Calculated properties

Task: estimate the HSE06 hybrid DFT result for monoclinic tantalum manganese sulfide TaMn₂S₆ (space group C2/m, monoclinic).
Answer: calculated E_gap 0.0 eV

Q: What does PBEsol+DMFT give for the (001) face of orthorhombic Co-Ni compound CoNi₂ (space group Immm, orthorhombic) (thickness t = 11.0 Å)?
A: The calculated E_gap is 0.0 eV.

Task: estimate the DFT (PBEsol) result for the (010) face of monoclinic Nb-W compound Nb₄W₃ (space group Cm, monoclinic) (thickness t = 8.0 Å).
Answer: calculated E_gap 0.0 eV

Q: What does r2SCAN meta-GGA give for the (100) surface of FrNa2SbS4 (space group I-42m) (11.0 Å film)?
A: The calculated E_gap is 2.6 eV.

Q: What does HSE06 hybrid DFT give for a (10-10) film of Co-Pt compound CoPt (~9 Å thick, outermost Pt replaced by Pd)?
A: The calculated E_gap is 0.0 eV.

Q: What does HSE06 hybrid DFT give for the (001) face of monoclinic Ir-Rh-Co compound Ir₈Rh₂Co (space group C2/m, monoclinic) (thickness t = 11.6 Å)?
A: The calculated E_gap is 0.0 eV.

Task: estimate the r2SCAN meta-GGA result for the (001) face of orthorhombic Ca-Rh-Cu compound Ca₃RhCu (space group Pmmn, orthorhombic) (thickness t = 12.9 Å).
Answer: calculated E_gap 0.0 eV

Task: estimate the mTASK result for the (110) surface of Ca3Mg2Al (space group P4/mmm) (10.8 Å film).
Answer: calculated E_gap 0.0 eV

Q: What does HSE06 hybrid DFT give for the (101) face of tetragonal Sr₂Sb₂Te (space group I4/mmm, tetragonal) (thickness t = 4.2 Å)?
A: The calculated E_gap is 0.9 eV.

Task: estimate the DFT (PBEsol) result for the (100) face of tetragonal Ag-Al compound AgAl (space group P4/nmm, tetragonal) (thickness t = 7.1 Å).
Answer: calculated E_gap 0.0 eV

Q: What does HISS give for the (110) surface of Ti4Nb3 (space group I4/mmm) (9.2 Å film)?
A: The calculated E_gap is 0.0 eV.

Q: What does GW (G0W0 from PBEsol) give for a sheet of orthorhombic InSbSe₃ (space group Cmc2₁, orthorhombic) (2-layer)?
A: The calculated E_gap is 0.8 eV.
As measured, bulk InSbSe3 (α, orthorhombic) has a band gap of 1.1 eV.

Task: estimate the r2SCAN meta-GGA result for orthorhombic lanthanum aluminum germanide La₂Al₂Ge (space group Cmcm, orthorhombic).
Answer: calculated E_gap 0.0 eV

Task: estimate the DFT (PBEsol) result for triclinic Mg-Ag-Pd-Al compound MgAgPdAl₂ (space group P1̄, triclinic).
Answer: calculated E_gap 0.0 eV

Q: What does HSE06+D3(BJ) give for monoclinic ordered Mg₂Al₀.₅Ga₁.₅S₅ (space group Cm, monoclinic)?
A: The calculated E_gap is 2.5 eV.

Task: estimate the DFT-LDA result for the (001) face of monoclinic Ca-Pd compound Ca₅Pd₂ (space group C2/c, monoclinic) (thickness t = 11.3 Å).
Answer: calculated E_gap 0.0 eV